Simulation summary

We ran transition-state theory on HSE06-D3(BJ)//r2SCAN+rVV10 on the reaction Ru(EtCp)* + H2 → RuH* + EtCpH on amorphous SiO2 with 4.1 OH per nm², carrying the product of O-H* + Ru(EtCp)(dmpd) → O-Ru(EtCp)* + Hdmpd (supercell area 1.45 nm², p<sub>gas</sub> = 10 Pa) (remark: not checked against measurements; a structure isn't fully relaxed; one patch of a glass that a learned potential made; the precursor's own reaction is doubtful; the product can fall back, so it assumes a further step that takes 1 s; the reference surface isn't in its lowest form; the reference surface relaxed to a lower form; the saddle may be that of another motion; the slab has a lower form; with estimated vibrations) and found that its log10 of the net rate per site in s⁻¹ at 150 °C, ignoring competing reactions is -12.7, its log10 of the net rate per site in s⁻¹ at 250 °C, ignoring competing reactions is -12.3, its log10 of the net rate per site in s⁻¹ at 350 °C, ignoring competing reactions is -12.2 and its log10 of the net rate per site in s⁻¹ at 450 °C, ignoring competing reactions is -12.2.